First-principles data

TaVO₅ in Pm, at 1.5 GPa by DFT (PBE) -> length of lattice vector a 3.818 angstrom, b-axis lattice constant 3.651 angstrom, c-axis length 6.426 angstrom, mass per unit volume 5.858 g/cm^3, average nearest-neighbor distance 1.826 angstrom, minimum distance from Ta to its nearest neighbors 1.907 angstrom
chromium trifluoride (CrF₃) in R-3c by DFT (PBE) -> theoretical band gap 1.19 eV
CdS in P63mc, on the lattice of CdSe by HSE06 hybrid DFT -> theoretical min. direct gap 1.601 eV [experiment: unstrained CdS (P63mc): band gap 2.4 eV (bulk)]
Ca2CdGe in Fmmm by MS2 -> DOS near EF (about ±0.4 eV) 0.377 states/eV per atom
InGaAlP₃ in Imm2 by DFT (PBEsol) -> low-frequency dielectric constant 12.4
Rb₂VPAs in Immm, at 1.5 GPa by DFT (PBEsol) -> length of lattice vector a 4.690 angstrom, b-axis lattice constant 4.845 angstrom, c-axis length 11.38 angstrom, mass per unit volume 4.210 g/cm^3, average nearest-neighbor distance 2.726 angstrom, minimum distance from V to its nearest neighbors 2.345 angstrom
LaPb₃ in Pm-3m by DFT (PBE) (remark: doubtful) -> average Fermi velocity 5.144 10⁵ m/s
SnZnO₂ in P4/nmm by rev-vdW-DF2 -> theoretical min. direct gap 1.529 eV
TaRuN₂ in P-6 by optB88-vdW -> DOS near EF (about ±0.4 eV) 0.691 states/eV per atom
AgCuCl₂ in P3m1 by DFT (PBEsol) -> B0 46 GPa
InGa3O6 in R3, +1.5% uniaxial strain along [0001] by GFN1-xTB (tight binding) -> tension-positive uniaxial stress 2.173 GPa
ordered Ga₀.₄Al₀.₆Sb₀.₈As₀.₂ in R3m by DFT (PBE) -> mass per unit volume 4.513 g/cm^3, average nearest-neighbor distance 2.628 angstrom, length of lattice vector a 4.336 angstrom, c-axis length 53.03 angstrom, mean distance between the antimony site and the 4 closest atoms 2.675 angstrom